At the r2SCAN level, Hf6O [R-3] shows a dω/dP of the highest-frequency phonon of 5.5 cm-1/GPa, a Grüneisen parameter of the highest-frequency mode of 1.73, a min. Grüneisen γ (modes ≥ 50 cm-1) of 0.6 and a bulk modulus of 135 GPa.
According to r2SCAN, ScNiSn [P-62m] has a dω/dP of the highest-frequency phonon of 3.7 cm-1/GPa, a Grüneisen parameter of the highest-frequency mode of 1.73, a min. Grüneisen γ (modes ≥ 50 cm-1) of 1.1 and a bulk modulus of 114 GPa.